Calculated properties

At the MACE-MPA-0 (machine-learned potential) level, VNb2TaC4 [#160] shows an elastic constant C44 of 217.2 GPa, a Poisson's ratio (Hill average) of 0.256, a longitudinal speed of sound in a polycrystal of 7.980 km/s, a transverse speed of sound in a polycrystal of 4.568 km/s and an elastic Debye temperature of 683.3 K. According to GW (G0W0 from PBE), Mg2ZnO3 [#71] (-2.4% biaxial strain parallel to (010)) has a computed smallest direct gap of 5.814 eV. According to PBE0@PBE, BaPbZr2O6 [#38] has a computed band gap of 5.78 eV. At the PBEsol level, a 2D sheet of ReMoSe3S shows a density of states within about 0.2 eV of the Fermi level of 0.456 states/eV per atom.